Simulation summary

We ran r²SCANh on CuAlSeS in I2$_1$2$_1$2$_1$, no. 24 and found that its E$_f$ is -0.91 eV/atom.
When Sr$_3$Ge$_4$O$_{12}$ in Im$\bar{3}$m, no. 229 is calculated with r²SCAN, the root-mean-square band velocity at E$_F$ is 2.37 10⁵ m/s, the ω$_p$ (E ∥ a) is 2.04 eV, the ħω_p,b is 2.04 eV and the ω$_p$,c is 2.04 eV.
When MgTi2O5 (Cmcm) is measured, the band gap is 3.6 eV (298 K). When MgTi$_2$O$_5$ in C2/c, no. 15 is calculated with HSE, the theoretical electronic band gap is 4.35 eV.
We ran r²SCANh on CaGe2O5 in Pbam and found that its E$_f$ is -2.29 eV/atom.
When Sr$_4$N$_2$Cl$_5$ in Immm, no. 71 is calculated with vdW-DF3-opt2, the mass per unit volume is 3.47 g/cm^3 and the signed distance to the hull of all other phases (positive above) is 35 meV atom⁻¹.
We ran r²SCAN+U on Mg$_2$MnNb$_2$O$_8$ in C2/c, no. 15 (remark: without LO-TO splitting) and found that its highest phonon wavenumber at q = 0 (without LO–TO splitting) is 847 cm^-1.
When SrCa(CO3)2 in Pmc21 is calculated with r²SCAN, the maximum directional lattice thermal conductivity at 300 K from the Boltzmann transport equation with r2SCAN is 1.61 W/(m K).
When ScInTe$_3$ in Cmc2$_1$, no. 36 is calculated with a fit to the RPA's screening (on r²SCAN's bands), the range-separation parameter μ is 1.16 Å⁻¹.
We ran r²SCAN+U on NiSb2O4 in P42/mbc and found that its G is 22 GPa and its Young's modulus is 59 GPa.
When Ba$_8$Zr$_3$Sb$_4$O$_{24}$ in I4/mmm, no. 139 is calculated with G0W0 with the Bethe-Salpeter equation (from r²SCAN), the theoretical G0W0+BSE optical gap is 5.21 eV and the theoretical electron–hole binding energy counted in the optical gap E$_{opt}$ is 0.38 eV.
We ran MPB, on r²SCAN with the gap of HSE06 on Li$_6$TaNbTe$_8$ in P$\bar{4}$m2, no. 115 and found that its minimum wavelength for anomalous GVD in a waveguide is 1045 nm.
We ran r²SCAN on Hf2N in P42/mnm and found that its E$_f$ is -1.37 eV/atom.